Al₅As₄Sb (Imm2, no. 44), biaxially strained by +3.6% in the (001) plane, cell otherwise fixed / HSE / ⟨dNN⟩: 2.534 Å / minimum first-shell coordination distance d_min of Al: 2.511 Å / maximum first-shell Al–neighbour separation r_max: 2.706 Å
BaO₆SrTiZr (F4̄3m, no. 216) / HSE / calculated band gap: 3.88 eV
C₂₈H₁₆N₂ (C2/c, no. 15) / rev-vdW-DF2 / calculated band gap: 1.50 eV
Al₅Sr₄Zn (Amm2, no. 38) / GGA-PBEsol (remark: doubtful: it relaxed to a cell whose proportions differ from the given one's by over 8%) / density of states within about 0.2 eV of the Fermi energy: 0.657 states/eV per atom
IrS₄Sn (P2/m, no. 10) / rVV10 / density of states within about 0.2 eV of the Fermi energy: 0.505 states/eV per atom
FePt₂Zn (P4/mmm, no. 123), biaxially strained by +2.4% in the (001) plane, cell otherwise fixed / GGA-PBEsol / average in-plane normal stress (+ tensile, − compressive): 10.05 GPa
AsCaO₆V (P312, no. 149) / RPA@r2SCAN / formation energy from the elements: -2.29 eV atom⁻¹
Ti5Ir6Cu (Immm), on the lattice of Ti5Co6Cu / r²SCAN / density of states within about 0.4 eV of the Fermi energy: 0.605 states/eV per atom
Al₂Ir₂MnNiZr₂ (P4̄m2, no. 115) / r²SCAN / formation energy from the elements: -0.72 eV atom⁻¹
SnTi2Te3Se3 (P3m1) / r2SCAN-L (remark: doubtful: it includes the strain energy of another functional's geometry) / formation energy from the elements: -0.73 eV atom⁻¹
CdHg2S2Se (R3m) / HSE / calculated band gap: 0.67 eV
Zr2PbB (R-3m) / PBEsol+SOC / cell volume per atom: 19.3 Å³ per atom
Co₅In₂Ni (R3m, no. 160), (101̄0) plane strained biaxially by +2% / HISS / calculated band gap: 0.00 eV
AgAl₄Co₂Ir (R3̄m, no. 166) / MACE-MPA-0 (machine-learned potential) (remark: without LO-TO splitting) / highest optical phonon frequency at Γ: 316 cm-1
scandium niobate (ScNbO₄) (P4̄m2, no. 115) / G0W0+BSE / binding energy of the lowest zero-momentum exciton: 0.373 eV / energy of the first bright exciton: 3.416 eV / refractive index at λ = 589 nm from the Bethe–Salpeter equation: 2.530
Ba₂HgPt₃Sn₄ (P4̄m2, no. 115) / r²SCAN / volumetric mass density: 10.13 g/cm³ / ⟨dNN⟩: 2.905 Å / unit-cell edge length a: 4.822 Å / c lattice constant: 10.83 Å / average distance from the Hg site to its 4 nearest neighbors: 2.821 Å